[DFT-r2SCAN] cubic W (Im3̄m), in compression along [100], other stresses relaxed: W–W bond length (most elongated bond, 0% compressive strain) = 3.167 Å, W–W bond length (most elongated bond, 0.8% compressive strain) = 3.174 Å, W–W bond length (most elongated bond, 2% compressive strain) = 3.184 Å, W–W bond length (most elongated bond, 4% compressive strain) = 3.202 Å, W–W bond length (most elongated bond, 6% compressive strain) = 3.223 Å, W–W bond length (most elongated bond, 8% compressive strain) = 3.245 Å